Simulation summary

Crystal, Case, Theory, Remark, Quadrupole coupling C_Q of ¹⁷O [MHz], Field-gradient asymmetry η
amorphous indium gallium oxide with an atomic In:Ga ratio of 2:1, "O atom (bonded to 3 In and 1 Ga at 1.92 to 2.46 Å), no defects, quench #4", DFT-r2SCAN, such values missed their lab check; a learned potential made the glass, -2.05, 0.54